Calculated properties

Task: estimate the r2SCAN result for Mn2FeAl3 (P4/mmm) (remark: doubtful).
Answer: minimum optical phonon frequency ω_min at the Γ point (imaginary modes negative) 147.2 cm^-1

Q: What does r2SCAN give for ordered Sc4ZrZn0.5Hg0.5 (I4/mmm) (under uniaxial strain of -1% in the [110] direction)?
A: The minimum optical phonon frequency ω_min at the Γ point (imaginary modes negative) is 60.67 cm^-1.

Task: estimate the MACE-MPA-0 (machine-learned potential) result for Ca3Hg2Ga (P4/mmm) (on the lattice of Ca3Ag2Ga).
Answer: minimum optical phonon frequency ω_min at the Γ point (imaginary modes negative) 44.70 cm^-1

Q: What does r2SCAN give for V2Cr3 (I4/mmm) ((110) biaxial strain, ε = +1%)?
A: The minimum optical phonon frequency ω_min at the Γ point (imaginary modes negative) is 123.5 cm^-1.

Q: What does PBEsol give for SnPSe (Immm)?
A: The minimum optical phonon frequency ω_min at the Γ point (imaginary modes negative) is -83.02 cm^-1.

Task: estimate the PET-MAD-S 1.6+D3(BJ) (machine-learned potential) result for ordered Hg0.5Zn0.5S0.5Te0.5 (I212121).
Answer: minimum optical phonon frequency ω_min at the Γ point (imaginary modes negative) 34.24 cm^-1, Tr(κL)/3 at 300 K 1.351 W/(m·K) and isotopically pure lattice thermal conductivity κ_pure at 300 K, averaged over x, y and z 1.362 W/(m·K)

Q: What does PBEsol give for ScPdCuGe2 (I-4m2) (-1.2% biaxial strain in the (001) plane)?
A: The minimum optical phonon frequency ω_min at the Γ point (imaginary modes negative) is 100.5 cm^-1.

Q: What does PBEsol give for anti-ReO3 copper(I) nitride ((110) biaxial strain, ε = +0.8%)?
A: The minimum optical phonon frequency ω_min at the Γ point (imaginary modes negative) is 84.82 cm^-1.

Q: What does HSE06 give for RuO2 (ruthenium(IV) oxide) (P42/mnm) ((001) biaxial strain, ε = -2.25%)?
A: The minimum optical phonon frequency ω_min at the Γ point (imaginary modes negative) is 191.4 cm^-1.

Task: estimate the r2SCAN result for MgHf2O5 (Cmcm).
Answer: minimum optical phonon frequency ω_min at the Γ point (imaginary modes negative) 66.02 cm^-1, Tr(κL)/3 at 300 K 10.97 W/(m·K) and isotopically pure lattice thermal conductivity κ_pure at 300 K, averaged over x, y and z 11.01 W/(m·K)

Q: What does PET-OMat-S (machine-learned potential) give for InAg2Bi (Pm) (at 8 GPa) (remark: doubtful: it relaxed to a cell whose proportions differ from the given one's by over 8%)?
A: The minimum optical phonon frequency ω_min at the Γ point (imaginary modes negative) is 49.75 cm^-1.

Q: What does PBEsol give for ordered AlP0.125As0.75Sb0.125 (R3m)?
A: The minimum optical phonon frequency ω_min at the Γ point (imaginary modes negative) is 33.66 cm^-1.

Q: What does PBEsol give for InAl4N2P3 (R3m) ((10-10) biaxial strain, ε = +3%)?
A: The minimum optical phonon frequency ω_min at the Γ point (imaginary modes negative) is 58.31 cm^-1.

Task: estimate the r2SCAN result for ordered MgSe0.8Te0.2 (R3m).
Answer: minimum optical phonon frequency ω_min at the Γ point (imaginary modes negative) 31.81 cm^-1

Task: estimate the PBEsol result for In3GaSb4 (P-4m2).
Answer: minimum optical phonon frequency ω_min at the Γ point (imaginary modes negative) 34.49 cm^-1, Tr(κL)/3 at 300 K 9.743 W/(m·K), lattice thermal conductivity κ⊥ (normal to c) at 300 K 10.20 W/(m·K), κph ∥ c at 300 K 8.829 W/(m·K) and isotopically pure lattice thermal conductivity κ_pure at 300 K, averaged over x, y and z 9.810 W/(m·K)

Q: What does HSE06 give for BaCu2Sb2 (P4/nmm)?
A: The minimum optical phonon frequency ω_min at the Γ point (imaginary modes negative) is 41.67 cm^-1.

Q: What does PET-OMat-S+D3(BJ) (machine-learned potential) give for beta-indium monoselenide (P63/mmc) (under uniaxial strain of +1% in the [1-100] direction)?
A: The minimum optical phonon frequency ω_min at the Γ point (imaginary modes negative) is 17.20 cm^-1.

Task: estimate the rVV10 result for C3H12GaN (R3m) (remark: doubtful: two programs disagree under rVV10).
Answer: minimum optical phonon frequency ω_min at the Γ point (imaginary modes negative) -71.05 cm^-1

Q: What does r2SCAN give for FrSr2F5 (I4/mmm)?
A: The minimum optical phonon frequency ω_min at the Γ point (imaginary modes negative) is -46.38 cm^-1, the ⟨ε∞⟩ is 2.233, the static refractive index n(0) averaged over directions is 1.494 and the birefringence Δn (ne − no) is -0.027.

Task: estimate the PBEsol result for ordered Mg0.25Cd0.25Zn0.5O (I-4m2).
Answer: minimum optical phonon frequency ω_min at the Γ point (imaginary modes negative) 114.5 cm^-1, ⟨ε∞⟩ 5.153, static refractive index n(0) averaged over directions 2.270 and birefringence Δn (ne − no) -0.038

Task: estimate the r²SCAN+D3(BJ) result for InSiTe3 (P-31m) (under uniaxial strain of -1.6% in the [1-100] direction).
Answer: minimum optical phonon frequency ω_min at the Γ point (imaginary modes negative) 38.68 cm^-1

Task: estimate the rVV10 result for ordered In0.5Ga0.5Te (P3m1) (+2.4% biaxial strain in (0001), no Poisson relaxation).
Answer: minimum optical phonon frequency ω_min at the Γ point (imaginary modes negative) 16.06 cm^-1

Q: What does r2SCAN give for AlN (aluminum nitride) (R3m)?
A: The minimum optical phonon frequency ω_min at the Γ point (imaginary modes negative) is 144.4 cm^-1, the ⟨ε∞⟩ is 4.246, the static refractive index n(0) averaged over directions is 2.061 and the birefringence Δn (ne − no) is 0.018.
In the lab, AlN (P63mc) shows an electronic permittivity of 4.6 and a refractive index of 2.2.

Q: What does r2SCAN give for ordered Al0.75Ga0.25O (P1) (under uniaxial strain of -1.2% in the [001] direction)?
A: The minimum optical phonon frequency ω_min at the Γ point (imaginary modes negative) is 140.3 cm^-1, the ⟨ε∞⟩ is 3.877 and the static refractive index n(0) averaged over directions is 1.969.

Task: estimate the r2SCAN result for Zr2VN3 (Immm).
Answer: minimum optical phonon frequency ω_min at the Γ point (imaginary modes negative) 161.1 cm^-1

Task: estimate the r2SCAN result for Nb4B2SnTe (P-6m2) (-2.4% uniaxial strain along [11-20]).
Answer: minimum optical phonon frequency ω_min at the Γ point (imaginary modes negative) 86.84 cm^-1

Q: What does r2SCAN give for MnAu2 (Immm) (same cell size and shape as MnPt2)?
A: The minimum optical phonon frequency ω_min at the Γ point (imaginary modes negative) is 96.27 cm^-1.

Task: estimate the r2SCAN result for Pt2Ag3 (Immm).
Answer: minimum optical phonon frequency ω_min at the Γ point (imaginary modes negative) 49.21 cm^-1

Task: estimate the MACE-MPA-0 (machine-learned potential) result for ordered Sn0.125Ge0.25Si0.625 (Pmm2).
Answer: minimum optical phonon frequency ω_min at the Γ point (imaginary modes negative) 69.94 cm^-1

Q: What does PBEsol give for ordered Ga0.25Al0.75Sb (R3m)?
A: The minimum optical phonon frequency ω_min at the Γ point (imaginary modes negative) is 38.12 cm^-1.

Task: estimate the r²SCAN+D3(BJ) result for KClF6 (R-3) (uniaxial [11-20] strain of +2.25%, laterally clamped).
Answer: minimum optical phonon frequency ω_min at the Γ point (imaginary modes negative) 63.46 cm^-1, ⟨ε∞⟩ 2.479 and static refractive index n(0) averaged over directions 1.574

Task: estimate the LDA result for RuPt (P4/mmm).
Answer: minimum optical phonon frequency ω_min at the Γ point (imaginary modes negative) 166.7 cm^-1